Simulation summary

ωB97M-V//ωB97X-D3(BJ) predicts that the gas-phase dissociative ionization e⁻ + SiH(OH)3 → SiH(OH)2⁺ + OH + 2 e⁻ (remark: not checked against measurements) has a thermochemical threshold at 0 K of 12.53 eV.
HSE06-D3(BJ) on r²SCAN+rVV10 geometries predicts that a bilayer of MoSSe (S-Mo-Se from the bottom) on MoSSe (Se-Mo-S from the bottom) in AbA CbC stacking (sites lettered from the bottom, anions in capitals) (remark: not checked against measurements; sensitive to the layer spacing, which this method didn't relax) has a relative stacking energy (AbA BaB set to zero) of 6.80 meV per unit cell.
r²SCAN ΔSCF on r²SCAN+rVV10 geometries gives a surface Si atom (bonded to 3 O and C; 1.6 Å below the surface's top heavy atom; one of 4 alike) of amorphous SiO2 bearing 4.1 silicon-bound CH3 groups per square nanometer (remark: its lab check passed, but had no case like this; one small patch, and a learned potential made the glass) a Si 2p3/2 core ionization energy (vacuum-level reference, calibrated using one measured peak) of 107.43 eV, a XPS chemical shift of Si 2p3/2 from the substrate component of -0.66 eV, a Si 2p3/2 CLS in the initial-state approximation, relative to the substrate peak of -0.60 eV and a Si 2p3/2 final-state shift vs. the substrate line of -0.06 eV.
r²SCAN + SOC predicts that YAuSi [#194] (r2SCAN structure) has a ⟨vF⟩ of 5.33 ×10⁵ m/s.
ωB97X-D3(BJ) gives the pre-reaction complex of the gas-phase oxidative addition Co(CO)2(NO) + H2O → CoH(OH)(CO)2(NO) (singlet) (remark: spin-contaminated) a molar entropy at 298 K and 1 bar referenced to the isolated reactants of -132.5 J/(mol K), a sum of Hirshfeld charges on the atoms of the first reactant of -0.20 e and a magnitude of the net spin population on the first reactant's atoms of 0.01.
transition-state theory on rev-vdW-DF2//r²SCAN+rVV10 predicts that the reaction SiH4(g) → SiH3* + H* (dissociative adsorption) at neighbouring atoms of two dimers in one row (bare Si and bare Si) on clean silicon (001) surface with a 2×1 reconstruction (2.36 nm² cell) (remark: r2SCAN+rVV10 missed its lab check on barriers; a state with two lone dangling bonds may have a lower, spin-polarized form) has a log10(k/s⁻¹) from the adsorbed state at 800 °C of 10.7 and a log10(k/s⁻¹) from the adsorbed state at 1000 °C of 11.0.
PBEsol on r²SCAN geometries predicts that an excess Ba atom dissolved in methylated organosilicate (SiCOH), one –CH3 per Si (mean over cells' lowest sites) (remark: not checked against measurements; the glass is a bond-switching model) has an E(0/2+) - E_VBM of 3.21 eV.
HSE06 hybrid DFT gives tetragonal (P42/nmc) Hf0.5Zr0.5O2 with La on 6.25% of the cation sites and F on 3.12% of the anion sites (stress-free, one quasi-random Hf15Zr15La2O62F2 cell) (remark: not checked against measurements; the tetragonal cell is distorted, and is tetragonal only on average) an average high-frequency dielectric constant ε∞ of 4.49.
RPBE//rev-vdW-DF2 gives the dissociation of adsorbed CH3 into adsorbed CH2 and H on W(110) (remark: not checked against measurements) a ΔEr (each adsorbed species calculated separately) of -0.39 eV.
HSE06 ΔSCF predicts that a Si atom (bonded to 4 C at 1.88 to 1.91 Å; 4.7 Å from the defect's centre; 6.4 Å into the 4H-SiC from the interface at the C face (000-1) of 4H-SiC) at interstitial H (charge +1; 4.5 Å into the 4H-SiC from the interface at the Si face (0001) of 4H-SiC) in a stack of nitrogen-containing SiO2 on the ±(0001) surfaces of 4H-SiC (remark: atoms' shifts narrowly missed their lab check; one small model of the interface; the frozen core made Si's shifts 12% too large in test molecules) has a Si 2p binding energy shift with respect to the average in the interior of defect-free 4H-SiC of 0.33 eV.
LAK on r²SCAN geometries predicts that a Ga atom (bonded to 4 O; 3.25 Å from the defect) at an O vacancy (charge +2; the missing O was bonded to 3 Ga and 1 Zn; nearest metals Ga at 2.1 Å, Ga at 2.3 Å, Ga at 2.8 Å, Zn at 2.9 Å and Ga at 3.1 Å) in amorphous GaZnO_x (Ga/Zn = 5/1) (remark: such values missed their lab check; a learned potential made the glass; includes a lasting rearrangement of the glass; the sign means little, as η is near 1) has a ⁷¹Ga quadrupole coupling C_Q (eQV_zz/h) of -22.3 MHz.
RPBE//rev-vdW-DF2 predicts that CO* dissociation to C* and O* on Ru(10-15) at a precoverage of 8.9 CO nm⁻² (1.35 nm² cell) (remark: not checked against measurements; the layer rearranges into a higher form than its reference, and a lower one may exist; the search may have missed a lower arrangement of the layer) has a ΔEr (each adsorbed species calculated separately) of 0.00 eV.